Simulation summary

r²SCAN+D4 run on orthorhombic iodosyl trifluoride (P212121, #19) (remark: with a line 89% as strong at 732 cm⁻¹) finished: frequency of the strongest Raman line = 610 cm⁻¹
r²SCAN+D4 run on orthorhombic bromine nitrate (P212121, #19) (remark: with a line 65% as strong at 101 cm⁻¹) finished: frequency of the strongest Raman line = 212 cm⁻¹